Computed values

Calculations on fluorine incorporated in place of oxygen in a low-density amorphous InGaZnO4 network (mass density 5.24 g/cm³) (at an O site with original Zn–O bonds of 1.99 and 2.00 Å and In–O bonds of 2.05 and 2.16 Å) with r2SCAN (remark: a learned potential made the glass; not checked against measurements; one site in one model; includes a lasting rearrangement of the glass) yield a Fermi level, counted upwards from the conduction band minimum, at which the ion takes two electrons and parts into a neutral O vacancy and a distant ion (charge +1) of 0.89 eV.